Formula; Space group; Functional; Volume [Å³ per atom]
Al2 Be1 Se4; I-4, #82; r2SCAN+rVV10; 22.1
Mo3Be; Pm-3n; r²SCAN; 14.0